DFT results

With HSE12s, we obtain for tetragonal AgRuAu2 (I-4m2) a net magnetization of 0.7 μB/atom. Calculations on V6Mn4CoPd (I4/mmm) with rMS-RPBEl (remark: doubtful) yield a net magnetization of 0.1 μB/atom. With DFT (LDA), we obtain for tetragonal CrAu2Pd (P4/mmm) a net magnetization of 1.0 μB/atom. Calculations on trigonal VSi4C5 (P3m1) with vdW-DF-cx yield a net magnetization of 0.1 μB/atom.